TM run on 3R β-CCuNS (R3m, #160), Sn_Cu, 1 in 8 (remark: doubtful: differences from other cells or methods may come from unequal k-meshes, smearings or other settings) finished: highest spin magnetic moment among all atomic sites = 0.330 Bohr magnetons
r2SCAN run on monoclinic Ca2Rh2Sb (100) surface (C2/c, #15), 14.4 Å film finished: average DOS within approximately ±0.2 eV of the Fermi level = 0.369 states/eV per atom